First-principles data

gas-phase dissociative ionization e⁻ + ZnMe(SiMe3) → Zn(SiMe3) + CH3⁺ + 2 e⁻ by B2GP-PLYP-D3(BJ)//ωB97X-D3(BJ) (remark: not checked against measurements) → thermochemical threshold energy at 0 K 12.66 eV
CH2CHCHCHO_ads on rhodium (111) by rev-vdW-DF2 → shortest bond from adsorbate C to surface Rh 2.15 Å, shortest bond from adsorbate O to surface Rh 2.06 Å, longest C-C bond length within the adsorbate 1.46 Å, C-O bond length within the adsorbate 1.31 Å
gaseous PtCl4, name: platinum tetrachloride by binary-encounter-Bethe (BEB) theory on Hartree-Fock orbitals with an ωB97M-V threshold (remark: not checked against measurements; Hartree-Fock's electronic state may differ from DFT's) → peak total electron-impact ionization cross section 16.3 Å², electron energy at the peak of the ionization cross section 76 eV
amorphous Ta2O5 with 4.7 OH per nm², band of the O-H stretch of hydrogen-bonded OH bonded to Ta (one mode per cell), 1.3 nm² cell by PBEsol (remark: not checked against measurements; one small patch, and a learned potential made the glass; rough, from few k-points) → infrared intensity (per cell, summed over both in-plane directions) 1800 km/mol
Cl-terminated Si(111), reaction GeCl2(g) + Cl* → GeCl3* (insertion in a surface bond) at a surface Si atom, A_cell = 1.15 nm² by transition-state theory on rev-vdW-DF2//r2SCAN+rVV10 (remark: not checked against measurements) → log10 of the rate of crossing the barrier in s⁻¹ (from the gas at 1 Torr, per free site, 400 °C) -8.5, log10 of the rate of crossing the barrier in s⁻¹ (from the gas at 1 Torr, per free site, 600 °C) -6.4, log10 of the rate of crossing the barrier in s⁻¹ (from the gas at 1 Torr, per free site, 800 °C) -5.0, log10 of the rate of crossing the barrier in s⁻¹ (from the gas at 1 Torr, per free site, 1000 °C) -4.0, log10 of the rate constant of crossing the barrier in s⁻¹ (from the adsorbed state, 400 °C) 0.4, log10 of the rate constant of crossing the barrier in s⁻¹ (from the adsorbed state, 600 °C) 2.8
clean (111) facet of Cu, MoO2Cl2 adsorbed on a full inhibitor layer of butylphosphonic acid (bound by BuPO3H2 → PC4H10O3* + ½ H2; 5.4 per nm²), less one molecule per cell,, in-plane cell area 1.48 nm² by transition-state theory on optB88-vdW//r2SCAN+rVV10 (remark: not checked against measurements; the reference layer relaxed to a lower form; with estimated vibrations) → log10 of the rate constant of molecular desorption in s⁻¹ (250 °C) 12.7
F on O's site in amorphous In-Ga-Zn oxide (In:Ga:Zn = 2:1:2), at an O site originally bonded to Zn at 2.01 Å, In at 2.08 Å, In at 2.19 Å, In at 2.24 Å by HSE06 (relaxed in HSE06) (remark: a learned potential made the glass; not checked against measurements; one site in one model; the ion has left its site, so it's more like an interstitial near a neutral vacancy) → transition level below conduction band (+1/-1) -0.51 eV
surface dissociation step C2H2(ad) → 2 CH(ad) on iridium(211) by rev-vdW-DF2 → C-C distance in the transition state (breaking bond) 2.00 Å, magnitude of the transition state's imaginary frequency (rigid slab) 601 cm-1, net Bader charge on the adsorbate in the transition state -0.54 e, zero-point correction to the forward barrier -0.09 eV
amorphous InGaZnO4 quenched at 3 K/ps, O atom (of a hydroxyl; neighbours In at 2.19 Å (which has 6 O), In at 2.21 Å (6 O), In at 2.26 Å (6 O); H at 1.021 Å; 1.02 Å from the defect) at interstitial H (charge +1; as a hydroxyl; nearest metals Ga at 2.5 Å, Ga at 2.6 Å, In at 2.6 Å, In at 2.7 Å and In at 2.7 Å), 1 eV broadening, energies calibrated against the measured ZnO peak by r2SCAN with half a core hole (remark: not checked against measurements; a learned potential made the glass) → peak cross-section of the O K-edge absorption (1st of 4 peaks) 0.68 Mb, peak cross-section of the O K-edge absorption (2nd of 4 peaks) 1.07 Mb, peak cross-section of the O K-edge absorption (3rd of 4 peaks) 1.43 Mb, peak cross-section of the O K-edge absorption (4th of 4 peaks) 0.46 Mb
C–H bond scission of adsorbed CH to C* and H* on Co(0001) by RPBE//rev-vdW-DF2 → activation barrier from the adsorbed reactant 1.20 eV
bixbyite In2O3 [Ia-3], N on O's site next to interstitial F, charge -1, spin 1/2, about C1 symmetry, nucleus: N with 3 In at 2.13 to 2.19 Å, part of the defect and with the most spin by r2SCAN on HSE06 geometries (remark: a lower, rearranged state exists; in a test radical the isotropic part was over 25% off the all-electron value) → isotropic ¹⁴N hyperfine coupling a 49.8 MHz, axial ¹⁴N hyperfine coupling b (A∥ = a + 2b) 36.6 MHz
Cl atom loss from gaseous SiCl3(NH2) to form SiCl2(NH2) by ωB97M-V//ωB97X-D3(BJ) (remark: not checked against measurements) → bond dissociation energy at 0 K 4.83 eV
Ta2C [P-3m1], Ru migration by the interstitial mechanism by PBEsol on r2SCAN geometries (remark: not checked against measurements; a lower, disordered structure isn't counted) → migration barrier (within the (001) plane) 2.47 eV, migration barrier (in all three dimensions) 3.05 eV, solution energy at the highest saddle (against bulk Ru) 8.78 eV
NbCl4⁻ + Cl dissociation channel of electron attachment to an isolated NbCl5 molecule by PBE0-D3(BJ)//ωB97X-D3(BJ) (remark: not checked against measurements) → thermochemical threshold energy at 0 K 0.34 eV
cubic MgO [Fm-3m], shear plane (111), shear direction [11-2], remaining stresses zero by r2SCAN (remark: on a k-mesh that may miss the band edges; past the first instability in r2SCAN) → calculated band gap (at 42% shear strain) 3.03 eV, calculated band gap (at 45.5% shear strain) 2.82 eV, calculated band gap (at 49% shear strain) 2.64 eV
silicon nitride wet-etch step in which water, aided by NH3, cleaves the Si-N bond of the model cluster Si(OH)3-NHSiH3 in aqueous solution, 1 M etchant, 3 more waters treated explicitly, associative channel by LC-ωPBE-D3(BJ)/SMD//B3LYP-D4 (remark: this method missed its lab check; ωB97M-V's Si-N barriers are far below those from measured etch rates) → Gibbs energy barrier at 25 °C (largest rise from the reactants or any minimum reached first) 61.7 kJ/mol, log10 of the Eyring rate per bond in s⁻¹ (25 °C, 1 mol/L of etchant) 2.0